Formula; Method; Remark; Result; expt.
Na/Si(110) contact; r2SCAN with HSE06 band edges; this method failed a lab check: a barrier's change between two nitrides or other such compounds on Si or Ge; "Schottky barrier to the conduction band 0.692 eV; Schottky barrier to the valence band 0.427 eV"; Na on Si: Schottky barrier for electrons 0.43 eV (300 K, n-type)
film of a-Al₀.₉Zr₀.₁O₀.₉₄N₀.₄ on 4H-SiC; r2SCAN with hybrid band edges; "a learned potential made the glass; this method failed a lab check: barrier for electrons"; conduction-band offset ΔEc (barrier for electrons) 0.578 eV; -
BaO(100) (Fm3̄m) contacted by YSi₂(101̄0) (P6/mmm); r2SCAN+rVV10 with HSE06 band edges; this method failed a lab check: a barrier's change between two metals on one substrate; "Schottky barrier to the conduction band 0.0235 eV; Schottky barrier to the valence band 3.20 eV"; -
SrHfO₃(001) (Pnma) contacted by MgB₂(101̄0) (P6/mmm); r2SCAN+rVV10 with HSE06 band edges; this method failed a lab check: a barrier's change between two metals on one substrate; "Schottky barrier to the conduction band 1.70 eV; Schottky barrier to the valence band 4.04 eV"; -
ZnS(110) (F4̄3m) contacted by Pt₃Si(101̄) (C2/m); r2SCAN+rVV10 with HSE06 band edges; this method failed a lab check: a barrier's change between two metals on one substrate; "Schottky barrier to the conduction band 1.85 eV; Schottky barrier to the valence band 1.55 eV"; -
CoGa/InAlAs₂(110) contact; r2SCAN with HSE06 band edges; "this method failed a lab check: a barrier's change between two contacts on one III–V crystal; this method failed a lab check: a barrier's change between two nitrides or other such compounds on Si or Ge"; "Schottky barrier to the conduction band 0.488 eV; Schottky barrier to the valence band 0.872 eV"; -
SiO₂(101̄0) (P3₂21) contacted by Ta₂N(101̄0) (P3̄1m); r2SCAN+rVV10 with HSE06 band edges; this method failed a lab check: a barrier's change between two metals on one substrate; "Schottky barrier to the conduction band 3.24 eV; Schottky barrier to the valence band 4.63 eV"; -
1L-WSe₂ on a TiN(110) electrode; r2SCAN+rVV10 with HSE06 band edges; this method failed a lab check: a barrier's change between two contacts, against spectra; "Schottky barrier to the conduction band 0.429 eV; Schottky barrier to the valence band 1.32 eV"; -